r²SCAN+rVV10 run on bare TiN(100), surface N atom (bonded to 2 Ti, and to N of the adsorbate; 1.1 Å above the adsorbate-free surface's top heavy atom) beside adsorbed atomic N, coverage 0.86 per nm² (remark: a bond of the surface opens) finished: bond length N-Ti = 2.02 Å, bond length N-N (to the adsorbate) = 1.40 Å